| Compound | Space group | System | Functional | Bader charge of the Er atom in charge state -1 [e] |
|---|---|---|---|---|
| HfZrO4 | Cmmm | Er at the Zr position (Er(Zr)) | r²SCAN | 2.22 |